DFT results

Rh growth on Rh(111) by thermal ALD with successive exposures to Rh(hexafluoroacetylacetonate)(CO)$_2$, NH$_3$ and H$_2$, doses: 10 Pa for 2 s then 100 Pa for 10 s then 100 Pa for 10 s, with 5 s purges, hfac: hexafluoroacetylacetonate
functional: a mean-field microkinetic model on RPBE//rev-vdW-DF2 (worse than guessing on published processes)
remark: this model missed its lab check; the model has no sink for the precursor's carbon, so any that stays limits growth; no growth of Rh; that may be false, as this functional puts deposition too far uphill
net growth per cycle (GPC) of Rh at 100 °C: 0.00 atoms/nm²

(Gd, Ta)-codoped t-HfO$_2$ (P42/nmc) with dopants on 6.25% and 6.25% of cation sites, respectively, fully relaxed, single Hf$_{28}$Gd$_2$Ta$_2$O$_{64}$ SQS
functional: HSE06 hybrid DFT
remark: the same calculation in r2SCAN+rVV10 missed its lab check; the tetragonal cell is distorted, and is tetragonal only on average; functionals disagree widely
mean static dielectric constant at fixed strain: 34.7
minimum principal static dielectric constant (clamped, constant strain): 19.7
intermediate principal clamped static permittivity ε^S: 39.2
ε$_{max}$^S (static, largest principal value): 45.4

O-vacancy defect in low-density a-InGaZnO$_4$ (5.24 g cm⁻³), number of atoms: 168, sample index: 8
functional: r2SCAN + transition-state theory
remark: a learned potential made the glass; not checked against measurements
log₁₀(D / cm² s⁻¹) at 100 °C for E$_F$ = E$_{CBM}$, including trapping at q = 0: -23.1
log₁₀(D / cm² s⁻¹) at 200 °C for E$_F$ = E$_{CBM}$, including trapping at q = 0: -18.4
log₁₀(D / cm² s⁻¹) at 300 °C for E$_F$ = E$_{CBM}$, including trapping at q = 0: -15.3
log₁₀(D / cm² s⁻¹) at 400 °C for E$_F$ = E$_{CBM}$, including trapping at q = 0: -13.2

the reaction SiBr2Cl* → SiBr2* + Cl* on Si-terminated tetragonal MoSi2(112)
functional: rev-vdW-DF2
remark: this method missed its lab check; the saddle has no imaginary mode on a rigid slab
forward barrier E$_a$,fwd, referenced to the adsorbed reactant: 0.19 eV